MoSTe, Re-for-Mo substitution (8-fold site) in a sheet, 1 in 12; HSE06 hybrid DFT (remark: doubtful: it includes the strain energy of another functional's geometry); substitution energy 1.56 eV